Crystal & Case & Theory & Remark & Result \\
\hline
water-induced Si–O bond rupture in a low-κ organosilicate modeled as a Si(CH$_{3}$)$_{2}$(OH)-OSi(OH)$_{3}$ cluster in aqueous solution & associative route in pure H₂O, 3 explicit waters in addition to the reactants & ωB97M-V/SMD//B3LYP-D4 & this method missed its lab check & maximum Gibbs energy rise from the reactants or any minimum to a later transition state at 25 °C 129.5 kJ/mol; log10 of the reaction rate per bond in 1/s from the Eyring equation for pure water at 25 °C -9.9 \\
Si–Si bond breaking by HF attack on Si(OH)$_{2}$F-SiH$_{3}$ in water (cluster model for Si) & 3 added explicit waters, c(etchant) = 1 mol/L, associative path instead of the lowest path located & r2SCAN-D4/SMD//B3LYP-D4 & this method missed its lab check & maximum Gibbs energy rise from the reactants or any minimum to a later transition state at 25 °C 79.5 kJ/mol \\
aqueous GeCl(OH)$_{2}$-OGeH$_{3}$ + HF$_{2}$⁻ reaction (Ge–O cleavage, GeO$_{2}$ cluster model) & 3 additional explicit water molecules, 1 M etchant, associative mechanism & ωB97M-V/SMD//B3LYP-D4 & this method missed its lab check & maximum Gibbs energy rise from the reactants or any minimum to a later transition state at 25 °C 30.2 kJ/mol; per-bond log10 TST rate (rate in s⁻¹) for 1 M etchant at T = 25 °C 7.5; log k$_{2}$ (Eyring, per bond, k$_{2}$ in M⁻¹ s⁻¹, 25 °C, infinite dilution) 8.2 \\
aqueous cleavage of the Si-Si bond of SiH(OSiH3)(SiH3)-SiH3 (a cluster model of silicon's native oxide) by water & associative route in pure H₂O, 3 explicit waters in addition to the reactants & r2SCAN-D4/SMD//B3LYP-D4 & this method missed its lab check & maximum Gibbs energy rise from the reactants or any minimum to a later transition state at 25 °C 102.9 kJ/mol; log10 of the reaction rate per bond in 1/s from the Eyring equation for pure water at 25 °C -5.2 \\
splitting of the Ge–H bond in GeH(GeH$_{3}$)$_{2}$–H (a cluster mimicking Ge) on reaction with HF under aqueous conditions & 1 further explicit water, etchant at 1 mol/L, direct path with no adduct & LC-ωPBE-D3(BJ)/SMD//B3LYP-D4 & this method missed its lab check; ωB97M-V's barriers for Ge and SiGe are far above those from measured etch rates & maximum Gibbs energy rise from the reactants or any minimum to a later transition state at 25 °C 167.2 kJ/mol; per-bond log10 TST rate (rate in s⁻¹) for 1 M etchant at T = 25 °C -16.5 \\
the aqueous cleavage of the Si-N bond of SiF3-NHSiH3 (a cluster model of silicon nitride) by HF with acetic acid & 3 further explicit waters, etchant at 1 mol/L, its parts already together, associative path & ωB97M-V/SMD//B3LYP-D4 & this method missed its lab check; ωB97M-V's Si-N barriers are far below those from measured etch rates & maximum Gibbs energy rise from the reactants or any minimum to a later transition state at 25 °C 42.8 kJ/mol; lg(k/s⁻¹) per bond from Eyring theory at 25 °C and c(preassociated etchant) = 1 mol/L 5.3 \\
the aqueous cleavage of the Si-N bond of Si(NH2)3-N(SiH3)2 (a cluster model of silicon nitride) by H2F3⁻ & 3 further explicit waters, etchant at 1 mol/L, associative path & r2SCAN-D4/SMD//B3LYP-D4 & this method missed its lab check; probably overstates the barrier, as another protonated group would leave first; ωB97M-V's Si-N barriers are far below those from measured etch rates & Gibbs free energy barrier at 25 °C (largest rise from the reactants or any preceding minimum, including off-path minima) 82.1 kJ/mol; per-bond log10 TST rate (rate in s⁻¹) for 1 M etchant at T = 25 °C -1.6 \\
Si–N bond cleavage by aqueous OH⁻ in the silicon nitride cluster model SiF$_{3}$-NHSiH$_{3}$ & 3 additional explicit water molecules, 1 M etchant, associative mechanism & ωB97M-V/C-PCM//B3LYP-D4 & this method missed its lab check; ωB97M-V's Si-N barriers are far below those from measured etch rates & maximum Gibbs energy rise from the reactants or any minimum to a later transition state at 25 °C 61.2 kJ/mol; per-bond log10 TST rate (rate in s⁻¹) for 1 M etchant at T = 25 °C 2.1 \\
aqueous cleavage of the Ti-N bond of Ti(OH)3-NHTi(OH)3 (a cluster model of the oxidised surface of a nitride of Ti) by water (helped by NH3) & 1 M etchant, +3 explicit H2O, hydrolytic cleavage & r2SCAN-D4/SMD//B3LYP-D4 & this method missed its lab check; the metal has fewer neighbors than in many solids, so may react far more easily than its film; the metal may hold too few waters; ωB97M-V's barriers on metals are below measured ones; forms with a further bridge, which can be much lower, were left out & maximum Gibbs energy rise from the reactants or any minimum to a later transition state at 25 °C 22.0 kJ/mol; per-bond log10 TST rate (rate in s⁻¹) for 1 M etchant at T = 25 °C 8.9 \\
aqueous Si–N cleavage of the Si(OH)$_{3}$-NHSiH$_{3}$ cluster model of SiN_x with water as the reactant and H$_{2}$SO$_{4}$ as the promoter & associative route in 1 M pre-associated etchant with 3 extra explicit solvent waters, an alternative to the lowest-lying route located & PBE0-D3(BJ)/SMD//B3LYP-D4 & this method missed its lab check; ωB97M-V's Si-N barriers are far below those from measured etch rates & maximum Gibbs energy rise from the reactants or any minimum to a later transition state at 25 °C 30.5 kJ/mol \\
attack of HF$_{2}$⁻ in water that cleaves the Si–N bond at the Si(NH$_{2}$)-NH corner of a Si$_{4}$(NH)$_{6}$ cage (a model of silicon nitride with the other corners H-capped) & 3 additional explicit water molecules, 1 M etchant, associative mechanism & r2SCAN-D4/SMD//B3LYP-D4 & this method missed its lab check; ωB97M-V's Si-N barriers are far below those from measured etch rates & maximum Gibbs energy rise from the reactants or any minimum to a later transition state at 25 °C 32.8 kJ/mol; per-bond log10 TST rate (rate in s⁻¹) for 1 M etchant at T = 25 °C 7.1 \\
HF-mediated Si–N bond breaking with H$_{3}$O⁺ participation in the Si(NHSiH$_{3}$)(OH)$_{2}$-NHSiH$_{3}$ cluster model of SiN_x in aqueous media & associative route in 1 M pre-associated etchant with 3 extra explicit solvent waters, an alternative to the lowest-lying route located & PBE0-D3(BJ)/SMD//B3LYP-D4 & this method missed its lab check; rough, as a constrained structure stands in for a saddle; ωB97M-V's Si-N barriers are far below those from measured etch rates & maximum Gibbs energy rise from the reactants or any minimum to a later transition state at 25 °C 35.2 kJ/mol \\
Al–Sb bond cleavage in Al(OH)$_{2}$(H$_{2}$O)-SbH$_{2}$ (a cluster model of AlSb) by HBr in aqueous solution & 3 additional explicit water molecules, 1 M preassociated etchant, direct pathway without an adduct, not the lowest pathway found & ωB97M-V/SMD//B3LYP-D4 & this method missed its lab check; the metal has fewer neighbors than in many solids, so may react far more easily than its film; the metal may hold too few waters; ωB97M-V's barriers on metals are below measured ones & maximum Gibbs energy rise from the reactants or any minimum to a later transition state at 25 °C 56.5 kJ/mol \\
Sn–O bond cleavage in Sn(OH)$_{3}$-OSn(OH)$_{3}$ (a cluster model of SnO$_{2}$) by HF in aqueous solution & microsolvated by 2 additional H2O, etchant at 1 M, associative route (new group binds the metal first), not the lowest identified & PBE0-D3(BJ)/SMD//B3LYP-D4 & this method missed its lab check; the metal has fewer neighbors than in many solids, so may react far more easily than its film; the metal may hold too few waters; ωB97M-V's barriers on metals are below measured ones; forms with a further bridge, which can be much lower, were left out & maximum Gibbs energy rise from the reactants or any minimum to a later transition state at 25 °C 39.5 kJ/mol \\
aqueous silicon–silicon bond oxidation in the SiH$_{2}$(OH)–Si(SiH$_{3}$)$_{3}$ cluster model of Si with peracetic acid as the oxidizer & with 3 more explicit water molecules and 1 mol dm⁻³ etchant, oxidation in more than one step, not the most favourable route found & LC-ωPBE-D3(BJ)/SMD//B3LYP-D4 & this method missed its lab check & maximum Gibbs energy rise from the reactants or any minimum to a later transition state at 25 °C 99.6 kJ/mol \\
aqueous Si(OH)$_{3}$-OSiH$_{3}$ + F⁻ reaction (Si–O cleavage, SiO$_{2}$ cluster model) & no further explicit waters, etchant at 1 mol/L, associative path & ωB97M-V/SMD//B3LYP-D4 & this method missed its lab check; with so few waters the separated reactants lie too high, so the etchant seems too reactive & maximum Gibbs energy rise from the reactants or any minimum to a later transition state at 25 °C 43.7 kJ/mol; per-bond log10 TST rate (rate in s⁻¹) for 1 M etchant at T = 25 °C 5.1 \\